Computed values

| Formula | Symmetry | System | Theory | Remark | Result |
|---|---|---|---|---|---|
| AgGe2As3 | Cc | (010) surface, 18.3 Å film | r2SCAN | - | ⟨dNN⟩ 2.436 angstrom; film thickness measured between the outermost atomic centers 16.70 angstrom; separation of the closest pair of atoms 2.377 angstrom |
| Heusler TiPd2Sn | Fm-3m | Co substituting for Pd, 1 in 16 | r2SCAN | - | average DOS within approximately ±0.4 eV of the Fermi level 0.555 states/eV per atom |
| Bi4Pb7Se13 | P-1 | neutral Se_Bi (site 1 of 2), 48-atom supercell, elemental reference states | MACE-MPA-0 (machine-learned potential) | - | E_form 1.56 eV |
| CaFe2Si2 | I4/mmm | Al substituting for Si, 1 in 10 | PBEsol | - | average DOS within approximately ±0.4 eV of the Fermi level 0.882 states/eV per atom; spin polarisation in the vicinity of the Fermi level -42.05 %; total spin moment ms of the cell 8.143 μB; largest single-site spin moment (m_max) 1.047 μB |
| GaAuSc | P-6m2 | neutral Au_Ga, 36-atom host supercell | r2SCAN+SOC | doubtful | average DOS within approximately ±0.4 eV of the Fermi level 0.413 states/eV per atom |
| TlCs2As | P21/m | Hg_Tl, 25% Hg doping | WC | doubtful | total spin moment ms of the cell 0.334 μB; largest single-site spin moment (m_max) 0.035 μB |
| CdCa2As2 | Cmc21 | neutral V_As (6-fold site), 30-atom supercell, elemental reference states | r2SCAN+D3(BJ) | doubtful: it includes the strain energy of another functional's geometry | E_form 2.92 eV |
| WVO4 | Pmn21 | (100) surface, 7.0 Å film | HSE06 | - | magnetic moment 0.37 μ_B/atom |
| Ti2TaMoCo12 | Fmm2 | - | optPBE-vdW | - | calculated band gap 0.00 eV |
| Cd2PdK2Cl8 | C2/m | - | mBJ | - | calculated band gap 2.19 eV |
| CoAuNa2O4 | Amm2 | - | HSE06 | not the ground state | calculated maximum gap around the Fermi energy 3.177 eV; calculated occupied-unoccupied gap 3.177 eV; largest single-site spin moment (m_max) 1.738 μB |
| ZnGePAs | Cc | Te_P, substituted fraction x = 1/8 | LDA | - | calculated maximum gap around the Fermi energy 0.453 eV; calculated occupied-unoccupied gap 0.000 eV |
| Al2Ga2PAs3 | Pmm2 | neutral V_Ga (next to 2 As and 2 P), 32-atom host supercell | HSEsol | - | calculated maximum gap around the Fermi energy 1.105 eV; calculated occupied-unoccupied gap 0.000 eV; largest single-site spin moment (m_max) 0.229 μB |
| InGa5N4As2 | Cm | neutral N-on-As antisite (next to 3 Ga and 1 In), 36-atom cell | r2SCAN | - | average DOS within approximately ±0.4 eV of the Fermi level 0.034 states/eV per atom |
| Mo3Ti | Cmmm | (010) facet, film thickness 11.2 Å | HSE06 | - | workfunction 4.56 eV |
| CuAu3 | R-3m | (11-20) facet, film thickness 8.5 Å | PBEsol | - | workfunction 5.01 eV |